DFT results

divanadium hydride [C2/m] / DFT (PBE) / near-Fermi-level density of states (DOS, window half-width ≈ 0.4 eV): 0.704 states/eV per atom
CeNi2GaAs [Fmm2] / r2SCAN+rVV10+SOC / near-Fermi-level density of states (DOS, window half-width ≈ 0.4 eV): 1.473 states/eV per atom
Ti₄C₃N [R3̄m], neutral v_N center, 32-atom simulation cell / DFT (r2SCAN) / near-Fermi-level density of states (DOS, window half-width ≈ 0.4 eV): 0.214 states/eV per atom
TaWMoN3 [Pmn21], neutral N vacancy (next to 2 Mo, 3 Ta and 1 W), 24-atom cell / LAK / near-Fermi-level density of states (DOS, window half-width ≈ 0.4 eV): 0.363 states/eV per atom
Cs₂HfTiBr₆ [P3̄m1] / DFT (LDA) / near-Fermi-level density of states (DOS, window half-width ≈ 0.4 eV): 0.474 states/eV per atom / spin polarisation near the Fermi level: 5.69 % / maximum local spin moment: 1.022 μB
ordered HgS₀.₅Te₀.₅ [R3m], Li_Hg center (next to 3 S and 1 Te), site fraction 1/14 / DFT (LDA) / near-Fermi-level density of states (DOS, window half-width ≈ 0.4 eV): 0.148 states/eV per atom
PtNi₂Al₃ [Cmmm] / LDA (VWN) / near-Fermi-level density of states (DOS, window half-width ≈ 0.4 eV): 0.386 states/eV per atom
Hf₅N₅O₂ [C2/m], neutral v_N center (site 2 of 3), 36-atom simulation cell / DFT (PBE) / near-Fermi-level density of states (DOS, window half-width ≈ 0.4 eV): 0.140 states/eV per atom
MnCoPd₆ [P4/mmm] / DFT (PBEsol) / near-Fermi-level density of states (DOS, window half-width ≈ 0.4 eV): 1.104 states/eV per atom / spin polarisation near the Fermi level: -34.52 % / maximum local spin moment: 3.812 μB
TaWS₄ [P6̄m2], Cl_S center (next to 3 Ta), with 25% chlorine / DFT (LDA) (remark: doubtful: the average over energy may be far from the value at the Fermi level itself, and can even change the other way) / near-Fermi-level density of states (DOS, window half-width ≈ 0.4 eV): 0.030 states/eV per atom
ordered Hf₀.₂₅Zr₀.₇₅N [Imm2], Cl_N center (next to 2 Hf and 4 Zr), with 12.5% chlorine / DFT (PBEsol) / near-Fermi-level density of states (DOS, window half-width ≈ 0.4 eV): 0.332 states/eV per atom
SrCuP [P6₃/mmc] / rSCAN / near-Fermi-level density of states (DOS, window half-width ≈ 0.4 eV): 0.089 states/eV per atom
CrNbS₄ [P6̄m2] / optB86b-vdW (remark: doubtful: a missing or small moment may come from starting with too little spin, or none) / near-Fermi-level density of states (DOS, window half-width ≈ 0.4 eV): 0.493 states/eV per atom
NiAs-type chromium(II) telluride, (112̄0) surface, t_film = 4.0 Å / DFT (r2SCAN) / near-Fermi-level density of states (DOS, window half-width ≈ 0.4 eV): 0.558 states/eV per atom / spin polarisation near the Fermi level: 98.52 % / maximum local spin moment: 3.686 μB
CoPI [Pca2₁] / rev-vdW-DF2 / near-Fermi-level density of states (DOS, window half-width ≈ 0.4 eV): 0.641 states/eV per atom
Ru₂Ir₅Co₅ [P3m1] / DFT (PBEsol) (remark: doubtful) / near-Fermi-level density of states (DOS, window half-width ≈ 0.4 eV): 1.179 states/eV per atom
rutile VO2 [P42/mnm] / DFT (r2SCAN) / near-Fermi-level density of states (DOS, window half-width ≈ 0.4 eV): 0.470 states/eV per atom / spin polarisation near the Fermi level: 99.61 % / maximum local spin moment: 1.126 μB
CuAl₇ [C2/m], neutral v_Cu center, 32-atom simulation cell / optB88-vdW / near-Fermi-level density of states (DOS, window half-width ≈ 0.4 eV): 0.367 states/eV per atom
orthorhombic tungsten monoboride, neutral v_W center, 28-atom simulation cell / DFT (r2SCAN) / near-Fermi-level density of states (DOS, window half-width ≈ 0.4 eV): 0.339 states/eV per atom
MgSc₇ [P6̄m2] / DFT (r2SCAN) / near-Fermi-level density of states (DOS, window half-width ≈ 0.4 eV): 1.678 states/eV per atom
AuGa8Sb [C2], neutral Ga vacancy (3-fold site), 30-atom cell / revPBE / near-Fermi-level density of states (DOS, window half-width ≈ 0.4 eV): 0.397 states/eV per atom
KBi₂ [Fd3̄m] / SCAN (remark: doubtful: the k-mesh, or the interpolation on it, may be too coarse) / near-Fermi-level density of states (DOS, window half-width ≈ 0.4 eV): 0.268 states/eV per atom
ordered Zr₀.₅Ti₀.₅N [C2/m], Nb_Zr center, with 12.5% niobium / DFT (PBE) / near-Fermi-level density of states (DOS, window half-width ≈ 0.4 eV): 0.413 states/eV per atom
ZrMo₂WTe₈ [Pm] / optB88-vdW / near-Fermi-level density of states (DOS, window half-width ≈ 0.4 eV): 0.520 states/eV per atom
TaMoS4 [P-6m2], Nb substituting for Ta, 1 in 4 / PBE+D3(BJ) (remark: doubtful) / near-Fermi-level density of states (DOS, window half-width ≈ 0.4 eV): 0.337 states/eV per atom
TaSiC2 [P63mc], N substituting for C (3-fold site), 6.25% N / DFT (PBE) / near-Fermi-level density of states (DOS, window half-width ≈ 0.4 eV): 0.360 states/eV per atom
Au₃Ag [C2/m], neutral Hᵢ center, 36-atom simulation cell / DFT (PBEsol) / near-Fermi-level density of states (DOS, window half-width ≈ 0.4 eV): 0.274 states/eV per atom
RbAu₄In₂ [I4/mcm], neutral In_Au center, 28-atom simulation cell / PBE+D4 / near-Fermi-level density of states (DOS, window half-width ≈ 0.4 eV): 0.359 states/eV per atom
ordered CuS₀.₅Te₀.₅ [P4mm], Sb_S center, with 25% antimony / PBE+D3(BJ) / near-Fermi-level density of states (DOS, window half-width ≈ 0.4 eV): 0.510 states/eV per atom
Pt₅S₅Se₃Te₂ [Cm], Bi_Pt center (next to 1 S, 3 Se and 2 Te), with 20% bismuth / PBE+D3(BJ) / near-Fermi-level density of states (DOS, window half-width ≈ 0.4 eV): 0.280 states/eV per atom
InGaPSb [Cm] / PBE+D3 / near-Fermi-level density of states (DOS, window half-width ≈ 0.4 eV): 0.092 states/eV per atom
Si₄GeC₃ [P4̄3m], neutral v_C center, 32-atom simulation cell / DFT (PBE) (remark: doubtful) / near-Fermi-level density of states (DOS, window half-width ≈ 0.4 eV): 0.041 states/eV per atom